We ran LDA on the (11-20) surface of Ag2GaAl4 [R-3m] (4.5 Å film) (remark: doubtful: it includes the strain energy of another functional's geometry) and found that its surface energy per unit area is 1.08 J m-2.
When MoNi2Si3 (11-20) [No. 160] (5.6 Å thick layer) is calculated with r2SCAN, the surface energy per unit area is 1.96 J m-2.
We ran LDA on the (10-10) surface of Ti3MoAl2 [P-3m1] (11.6 Å film) (remark: doubtful: it includes the strain energy of another functional's geometry) and found that its surface energy per unit area is 2.58 J m-2.
We ran r2SCAN on Sr2RhGa (11-20) [No. 160] (10.7 Å thick layer) and found that its surface energy per unit area is 0.71 J m-2.
We ran PBEsol on Ti4VGa5 (110) [No. 123] (3.9 Å thick layer) and found that its surface energy per unit area is 1.65 J m-2.
We ran r2SCAN+SOC on LaIr2B2C (100) [No. 139] (7.7 Å thick layer) and found that its surface energy per unit area is 2.12 J m-2.
When the (100) surface of MgTaRh2 [I4/mmm] (6.3 Å film) is calculated with r2SCAN, the surface energy per unit area is 2.10 J m-2.
When corundum-type Ga2O3 (0001) (9.0 Å thick layer) is calculated with PBEsol, the surface energy per unit area is 1.11 J m-2.
We ran PBEsol on USiS (100) [No. 129] (9.3 Å thick layer) and found that its surface energy per unit area is 1.70 J m-2.
We ran vdW-DF-cx on Ru2CuAl3 (010) [No. 65] (6.2 Å thick layer) (remark: doubtful: it includes the strain energy of another functional's geometry) and found that its surface energy per unit area is 2.45 J m-2.
We ran LDA on the (100) surface of CrAl [P4/nmm] (11.9 Å film) (remark: doubtful: it includes the strain energy of another functional's geometry) and found that its surface energy per unit area is 2.86 J m-2.
When LaPdGeP (100) [No. 129] (12.5 Å thick layer) is calculated with rev-vdW-DF2 (remark: doubtful: it includes the strain energy of another functional's geometry), the surface energy per unit area is 1.31 J m-2.